According to DFT (PBEsol), AgLaSb2 (1 0 0) (space group P4/nmm) (d_slab = 4.4 Å) has an average nearest-neighbor distance ⟨d_NN⟩ of 2.908 Å, a geometric slab thickness excluding atomic radii of 3.872 Å and a min. internuclear distance of 2.756 Å. According to DFT (PBEsol), rock-salt silver chloride (0 0 1) (space group Fm-3m) (d_slab = 5.4 Å) has an average nearest-neighbor distance ⟨d_NN⟩ of 2.662 Å, a geometric slab thickness excluding atomic radii of 3.003 Å and a min. internuclear distance of 2.662 Å.